Crystal; Space group; Case; Theory; Result
monoclinic CsHf₂Te₃Se; P2₁/m; -; r2SCAN+rVV10; volume per atom 35.6 A^3/atom
monoclinic NaLi₃CdGe₂TeSe₆; Cc; -; r2SCAN+rVV10; heat of formation -0.83 eV/atom
orthorhombic Ti₂O₃F₂; Cmmm; -; HSE06; calculated band-gap energy 4.27 eV
BaLa2Ni3Sn6; Cmcm; (191) surface, slab: large; r²SCAN; "r2SCAN-calculated hydrogen adsorption energy ΔE_H -0.24 eV; ΔE_CO* (r2SCAN) -1.91 eV; atomic hydrogen adsorption energy minus CO adsorption energy from the r²SCAN meta-GGA 1.67 eV"
monoclinic Rb₅Ti₄O₆F₉; Cm; -; HSE06; total magnetic moment per atom 0.00 μB/atom
tetragonal CaPbCdF₆; P4/nmm; -; r2SCAN+rVV10; heat of formation -3.11 eV/atom
tetragonal Ta₅Ge₂Si; I4/mcm; -; r²SCAN; total magnetic moment per atom 0.00 μB/atom
orthorhombic TaFeP(210) slab; Pnma; non-spin-polarized; r2SCAN+rVV10; vacuum work function 4.45 eV